Simulation summary

Task: estimate the r²SCAN+D3(BJ) result for NbS2 (R3m).
Answer: density of electronic states g(E) within roughly 0.2 eV on either side of the Fermi level 0.689 states/eV per atom

Task: estimate the rev-vdW-DF2 result for C3H9ClGe (P21/m) (at 4 GPa).
Answer: calculated bandgap 5.6 eV

Q: What does HISS+SOC give for C12H8AgN5O3 (C2) (at 3 GPa)?
A: The calculated bandgap is 3.5 eV.

Q: What does PBEsol give for ordered Si0.5Ge0.5 (P4322)?
A: The E_f is 0.0 eV/atom.

Task: estimate the r²SCAN result for the Tl-Al compound Tl8Al (I4/mmm) (remark: without LO-TO splitting).
Answer: highest Γ-point phonon frequency 95 cm-1

Task: estimate the PET-MAD-S 1.6 (machine-learned potential) result for CuGeSiP3 (Cc).
Answer: average volume per atom 19 A^3/atom

Task: estimate the PBEsol result for ordered SnCdSe1.5Te0.5 (C2/m).
Answer: G_VRH 23.88 GPa, E_Hill 63.04 GPa, Poisson's ratio (Voigt–Reuss–Hill average) 0.320, v_L (polycrystal) 3.656 km s⁻¹, isotropic aggregate V_S 1.882 km s⁻¹ and Debye temperature derived from elastic moduli 213.3 K

Task: estimate the PBEsol result for wurtzite ZnS (P63mc) (+1.5% biaxial strain in the (11-20) plane).
Answer: lowest q = 0 optical phonon frequency ν_opt (minus sign if imaginary) 70.63 cm-1

Q: What does r²SCAN+D3(BJ) give for Pt4NbSe8Te2 (P3m1) ((0001) biaxial strain, ε = +1.6%)?
A: The a-axis length is 3.792 Å, the cell length c is 27.05 Å, the D_calc is 8.677 g/cc, the average nearest-neighbor distance is 2.572 Å, the shortest Nb–X distance (X in the first shell) is 2.644 Å and the first-shell Nb bond distance (max.) is 2.832 Å.

Task: estimate the MS-PBEl result for HfO2 (hafnium oxide) (Pbcn).
Answer: conduction-band effective mass 0.99 m_0

Task: estimate the r²SCAN result for Au5BiO5 (gold bismuth oxide) (C2/m).
Answer: mean distance between the Au site and its first-shell neighbors 2.401 Å

Q: What does r²SCAN+rVV10 give for the W-Rh-Ni compound WRhNi2 (P4/mmm) (constrained to the TaRhNi2 lattice)?
A: The magnetization M is 0.2 μ_B/atom.